Calculated properties

r2SCAN run on In2MgGeO6 (No. 146) (remark: without LO-TO splitting) finished: highest phonon wavenumber at q = 0 (without LO–TO splitting) = 666 cm-1
r2SCAN+U run on Ti8BaO16 (No. 2) (remark: without LO-TO splitting) finished: highest phonon wavenumber at q = 0 (without LO–TO splitting) = 775 cm-1